Simulation summary

With r²SCAN, we obtain for Sc6Ga2O (space group Fm-3m, #225) (face: (1 1 1)) a surface energy γ of the (111) face with its energetically favored termination of 1.18 J/m2 and a work function Φ of the (111) surface (lowest-energy termination) of 3.81 eV.
With r2SCAN+rVV10, we obtain for rock-salt CaO a surface energy γ of the (111) face with its energetically favored termination of 2.316 J/m2.